Computed values

Formula & Method & Remark & Result \\
\hline
SiH/In2Se3-tet heterobilayer & HSE06 with r²SCAN's spin-orbit shift & - & computed band gap of In2Se3-tet 1.50 eV; computed band gap of SiH 2.91 eV \\
MoSSe/MoxW1−xTe2 (x = 0.25) heterobilayer & HSE06 with r²SCAN's spin-orbit shift & - & computed band gap of Mo0.25W0.75Te2 1.22 eV; computed band gap of MoSSe 1.94 eV \\
GeS/ZrSeS heterobilayer & HSE06 with r²SCAN's spin-orbit shift & - & computed band gap of ZrSeS 1.38 eV; computed band gap of GeS 2.38 eV \\
PdSe2 on In2Se3-tet & HSE06 with r²SCAN's spin-orbit shift & - & computed band gap of In2Se3-tet 1.50 eV; computed band gap of PdSe2 2.25 eV \\
BN on PtTeS & HSE06 with r²SCAN's spin-orbit shift & - & computed band gap of PtTeS 1.23 eV; computed band gap of BN 5.65 eV \\
WTeS/GaSe heterobilayer & HSE06 with r²SCAN's spin-orbit shift & - & computed band gap of GaSe 2.98 eV; computed band gap of WTeS 1.65 eV \\
SnS/BiI3 heterobilayer & HSE06 with r²SCAN's spin-orbit shift & - & computed band gap of BiI3 2.16 eV; computed band gap of SnS 2.13 eV \\
LaOI/ZrS2 heterobilayer & HSE06 with r²SCAN's spin-orbit shift & - & computed band gap of ZrS2 1.98 eV; computed band gap of LaOI 4.50 eV \\
BiOCl on GaGeTe & HSE06 with r²SCAN's spin-orbit shift & - & computed band gap of GaGeTe 1.58 eV; computed band gap of BiOCl 3.51 eV \\
PtTe2/WS2 heterobilayer & HSE06 with r²SCAN's spin-orbit shift & - & computed band gap of WS2 2.04 eV; computed band gap of PtTe2 0.646 eV \\
MoxW1−xSe2 (x = 0.75)/HfSe2 heterobilayer & HSE06 with r²SCAN's spin-orbit shift & - & computed band gap of HfSe2 1.13 eV; computed band gap of Mo0.75W0.25Se2 1.78 eV \\
CdCl2 on WSi2N4 & HSE06 with r²SCAN's spin-orbit shift & - & computed band gap of WSi2N4 2.73 eV; computed band gap of CdCl2 5.39 eV \\
YOBr/arsenene heterobilayer & HSE06 with r²SCAN's spin-orbit shift & - & computed band gap of arsenene 2.12 eV; computed band gap of YOBr 5.89 eV \\
ZrS3/TeO2 heterobilayer & HSE06 with r²SCAN's spin-orbit shift & - & computed band gap of TeO2 3.67 eV; computed band gap of ZrS3 2.01 eV \\
MgBr2/ZrS2 heterobilayer & HSE06 with r²SCAN's spin-orbit shift & - & computed band gap of ZrS2 1.98 eV; computed band gap of MgBr2 5.90 eV \\
LaOCl/MoSTe heterobilayer & HSE06 with r²SCAN's spin-orbit shift & - & computed band gap of MoSTe 1.49 eV; computed band gap of LaOCl 5.90 eV \\
PtTe2/HfNI heterobilayer & HSE06 with r²SCAN's spin-orbit shift & - & computed band gap of HfNI 1.37 eV; computed band gap of PtTe2 0.646 eV \\
MoSe2 on MoSSe & HSE06 with r²SCAN's spin-orbit shift & - & computed band gap of MoSSe 1.94 eV; computed band gap of MoSe2 1.79 eV \\
GaSe/HfS3 heterobilayer & HSE06 with r²SCAN's spin-orbit shift & - & computed band gap of HfS3 1.94 eV; computed band gap of GaSe 2.98 eV \\
YOI/BiTeI heterobilayer & HSE06 with r²SCAN's spin-orbit shift & - & computed band gap of BiTeI 1.17 eV; computed band gap of YOI 4.44 eV \\
SnS2 on ZnPS3 & HSE06 with r²SCAN's spin-orbit shift & - & computed band gap of ZnPS3 3.43 eV; computed band gap of SnS2 2.46 eV \\
BiOI/InSe heterobilayer & HSE06 with r²SCAN's spin-orbit shift & - & computed band gap of InSe 2.39 eV; computed band gap of BiOI 2.01 eV \\
CaI2 on WTe2 & HSE06 with r²SCAN's spin-orbit shift & - & computed band gap of WTe2 1.14 eV; computed band gap of CaI2 4.65 eV \\
BN/GeS heterobilayer & HSE06 with r²SCAN's spin-orbit shift & - & computed band gap of GeS 2.38 eV; computed band gap of BN 5.65 eV \\
HfNCl/In2Se3-tet heterobilayer & HSE06 with r²SCAN's spin-orbit shift & - & computed band gap of In2Se3-tet 1.50 eV; computed band gap of HfNCl 3.37 eV \\
ZrSeS/MgAl2Se4 heterobilayer & HSE06 with r²SCAN's spin-orbit shift & unreliable, as it has next to no gap & computed band gap of MgAl2Se4 2.10 eV; computed band gap of ZrSeS 1.38 eV \\
PdSe2/SnS2 heterobilayer & HSE06 with r²SCAN's spin-orbit shift & - & computed band gap of SnS2 2.46 eV; computed band gap of PdSe2 2.25 eV \\
PbI2/SiH heterobilayer & HSE06 with r²SCAN's spin-orbit shift & - & computed band gap of SiH 2.91 eV; computed band gap of PbI2 2.54 eV \\
MoxW1−xS2 (x = 0.75)/WSeS heterobilayer & HSE06 with r²SCAN's spin-orbit shift & - & computed band gap of WSeS 1.90 eV; computed band gap of Mo0.75W0.25S2 2.06 eV \\
ZrS3 on WSe2 & HSE06 with r²SCAN's spin-orbit shift & - & computed band gap of WSe2 1.72 eV; computed band gap of ZrS3 2.01 eV \\
MoS2 on PdSe2 & HSE06 with r²SCAN's spin-orbit shift & - & computed band gap of PdSe2 2.25 eV; computed band gap of MoS2 2.07 eV \\
MoTeS/PbI2 heterobilayer & HSE06 with r²SCAN's spin-orbit shift & - & computed band gap of PbI2 2.54 eV; computed band gap of MoTeS 1.49 eV \\